Formula; Space group; Functional; N(E_F) with SOC [per eV per atom]
Zr2Te3; R-3; r2SCAN+rVV10; 0.43